Al(CH3CH(CH2)CH3)2Cl* → Al(CH3CH(CH2)CH3)Cl* + CH3CH(CH2)CH3* on the Al/Ir-terminated IrAl(110) surface by r2SCAN+rVV10//rev-vdW-DF2 (remark: the same calculation in rev-vdW-DF2 missed its lab check) → transition-state level on the energy profile, with the gas-phase reactant as zero -2.03 eV
orthorhombic Hf0.5Zr0.5O2(100) on amorphous SiO2, O vacancy (charge 0; 4.6 Å into the amorphous SiO2 from the interface; nearest its centre are Si at 1.2 Å, Si at 1.3 Å and O at 2.2 Å) in a stack by PBEsol on HSE06 geometries (remark: atoms' shifts narrowly missed their lab check; one small model of the interface; the alloy is an ordered stand-in) → initial-state O 1s core-level shift (CLS) in binding energy due to the defect for a single atom at 2.5 Å from its centre (higher in value of 2 inequivalent sites there) 0.15 eV, initial-state Si 2p XPS shift produced by the defect at a single atomic site 3.4 Å from its center 0.00 eV, initial-state O 1s XPS shift produced by the defect at a single atomic site 3.5 Å from its center 0.03 eV, initial-state Si 2p XPS shift produced by the defect at a single atomic site 3.6 Å from its center 0.06 eV, change in O 1s binding energy on introducing the defect (initial-state model, 2-atom average at 3.8 Å from the defect centre) -0.02 eV, defect-induced Si 2p core-level binding energy shift (initial-state approximation, single atom at 3.9 Å from the defect centre, lower-valued of 2 groups there) 0.11 eV